Simulation summary

crystal  system  method  remark  segregation energy from a substitutional site in bulk Si (negative if bound) [eV]
B substituted for Si in the Σ5 (CSL) (310)[001] symmetric tilt grain boundary of Si (diamond structure)  substitution for Si, distance to boundary plane 1.9 Å, q = -1, one solute atom every 0.94 nm²  r²SCAN  not checked against measurements; no finite-size charge correction  0.02